When tetragonal Al1 In1 N2 (P4/mmm, tetragonal) is calculated with DFT-PBEsol, the bulk modulus B0 is 212 GPa.
We ran HSE06+D3(BJ) on a nanosheet of triclinic Bi4 S2 Sb2 Te7 (P1, triclinic) (1L) (remark: doubtful) and found that its ionization potential is 5.81 eV.
We ran r²SCAN+rVV10 on Sr-site K (site 3 of 3) in δ-SrSiO3 (1 of 6 replaced) and found that its calculated largest gap near EF is 5.100 eV and its calculated highest occupied to lowest unoccupied eigenvalue gap is 0.000 eV.
When Pt substituting for Au in Heusler ZrAu2In (Fm-3m) (1 in 16) is calculated with AM05 (remark: doubtful: it includes the strain energy of another functional's geometry), the substitution energy E_sub is -0.81 eV.
When a (10-10) film of TiNbNi2Zn2 (about 15 Å thick, with Pt for the outermost Ni) is calculated with DFT-HSE06, the D(E) averaged from about 0.2 eV below to about 0.2 eV above EF is 0.481 states/eV per atom.
When a neutral O interstitial in Sc2PdCu (Fm-3m) (32-atom cell, from the pure elements) is calculated with DFT-HSE06 (remark: doubtful: it includes the strain energy of another functional's geometry), the E_form is -3.68 eV.
We ran DFT-PBEsol on a thin (11-20)-oriented layer of Ag1 Cu2 (approximately 8 Å thick, {211} in cubic notation, with aluminum replacing the outermost silver) and found that its ⟨dNN⟩ is 2.515 angstrom, its z_max − z_min of the atomic positions is 7.199 angstrom and its nearest-neighbor distance between a substituted site and the rest of the film is 2.481 angstrom.
We ran r²SCAN+SOC on the (10-10) facet of 211 MAX phase Ta2AlC (film 13.3 angstroms in thickness) (remark: doubtful: it includes the strain energy of another functional's geometry) and found that its specific surface energy is 3.16 J m⁻².
When Ge-site Pt in tetragonal MoGe2 (1 of 18 replaced) is calculated with DFT-HSE06, the substitution energy E_sub is 1.61 eV.
We ran DFT-PBEsol on the (1 1 0) facet of orthorhombic Ge4 La2 Pd1 Rh1 (Amm2, orthorhombic) (film 7.7 angstroms in thickness) and found that its work function Φ is 3.77 eV.
We ran DFT-r2SCAN on orthorhombic Ir1 Pd1 Te3 (Cmc21, orthorhombic) and found that its mean atomic volume is 23.5 A^3/atom.
We ran HSE06+D3(BJ) on a sheet of Nb3S4 (P-3m1) (1 layer) and found that its calculated Eg is 0.00 eV. Experimentally, bulk Nb3S4 (P63/m) has a band gap of 0 eV (a metal, no gap).
When Sn-site Ga in monoclinic Ge1 Mg2 O8 Sn2 (C2/m, monoclinic) (1 of 4 replaced) is calculated with MACE-MPA-0 (machine-learned potential), the substitution energy E_sub is 0.38 eV.
We ran r²SCAN+D3(BJ)-ATM on the (1 1 0) facet of orthorhombic Ca1 Hf2 N4 Sc1 (Imma, orthorhombic) (film 6.9 angstroms in thickness) and found that its specific surface energy is 1.57 J m⁻².
When tetragonal Co1 Pt2 Zr1 (I4/mmm, tetragonal) is calculated with SevenNet-l3i5 (machine-learned potential), the mean atomic volume is 15.8 A^3/atom.
When Mg6In2N (P4/mmm) is calculated with OFR2, the D(E) averaged from about 0.4 eV below to about 0.4 eV above EF is 0.321 states/eV per atom.
When a neutral As-site vacancy in monoclinic As1 Cs1 Cu1 (C2/m, monoclinic) (supercell size: 36 atoms) is calculated with DFT-HSE06, the D(E) averaged from about 0.4 eV below to about 0.4 eV above EF is 0.286 states/eV per atom.
We ran DFT-r2SCAN on trigonal Sc1 Zn8 Zr3 (P3m1, trigonal) and found that its D(E) averaged from about 0.4 eV below to about 0.4 eV above EF is 0.873 states/eV per atom.
When the (110) surface of CoCrP2 (Pmc21) (8.2 Å film) is calculated with r²SCAN+rVV10, the work function Φ is 5.34 eV.
When the (1 1 0) facet of tetragonal Nb1 Pd1 Ti2 (P4/mmm, tetragonal) (film 4.5 angstroms in thickness) is calculated with r²SCAN+SOC, the work function Φ is 4.20 eV.
We ran MS0 on orthorhombic Mo1 Nb1 S2 Se2 (Imm2, orthorhombic) (remark: doubtful: it includes the strain energy of another functional's geometry) and found that its formation enthalpy is -0.83 eV per atom.
We ran DFT-r2SCAN on monoclinic Ba3 Bi4 In2 (C2/m, monoclinic) and found that its lattice parameter a is 18.01 angstrom, its b-axis lattice constant is 4.922 angstrom, its c lattice constant is 8.403 angstrom, its D_calc is 6.955 g/cm3, its ⟨dNN⟩ is 3.206 angstrom and its β angle of the conventional unit cell is 108.7 °.
We ran r²SCAN+rVV10 on orthorhombic Cr1 Sb1 Se3 (Pnma, orthorhombic) and found that its maximum spin magnetic moment on a single atom is 3.055 μ_B.
When a neutral W-site vacancy (site 1 of 2) in orthorhombic Ir2 Rh1 W1 (Amm2, orthorhombic) (32-atom supercell, referenced to the pure elements) is calculated with DFT-HSE06 (remark: doubtful: it includes the strain energy of another functional's geometry), the E_form is 3.00 eV.
We ran vdW-DF-C09 on rhombohedral Se1 Te2 (R3m, rhombohedral) and found that its calculated lowest direct band-gap energy E_dir is 0.559 eV.
We ran DFT-PBEsol on the (0 0 1) facet of monoclinic Ga1 La2 N3 (C2/c, monoclinic) (film 11.9 angstroms in thickness) and found that its electron affinity is 2.43 eV.
We ran DFT-r2SCAN on the (11-20) facet of rhombohedral Al1 Cd1 S1 Sb1 (R3m, rhombohedral) (film 6.4 angstroms in thickness) and found that its specific surface energy is 0.51 J m⁻².
We ran HISS on a neutral Se-site vacancy (site 3 of 3) in a sheet of Ga1 In3 S1 Se3 (supercell size: 32 atoms) and found that its calculated largest gap near EF is 1.931 eV and its calculated highest occupied to lowest unoccupied eigenvalue gap is 1.931 eV.
When hexagonal B2 Ba1 La1 Pt8 (P6/mmm, hexagonal) is calculated with MS-B86bl, the D(E) averaged from about 0.4 eV below to about 0.4 eV above EF is 0.455 states/eV per atom.
We ran DFT-r2SCAN on orthorhombic N8 Nb3 Ta5 (Amm2, orthorhombic) and found that its D_calc is 12.66 g/cm3, its ⟨dNN⟩ is 2.202 angstrom, its lattice parameter a is 5.611 angstrom, its b-axis lattice constant is 5.913 angstrom, its c lattice constant is 10.24 angstrom and its mean interatomic distance between niobium and its 6 nearest neighbouring atoms is 2.214 angstrom.
We ran DFT-HSE06 on Se substituting for Po in Ra2CuPoO6 (Fm-3m) (1 in 4) (remark: doubtful: it includes the strain energy of another functional's geometry) and found that its substitution energy E_sub is -0.52 eV.
We ran DFT-PBEsol on Lu substituting for Sc in Sc2HfIn (P4/mmm) (1 in 16) and found that its D(E) averaged from about 0.4 eV below to about 0.4 eV above EF is 0.973 states/eV per atom.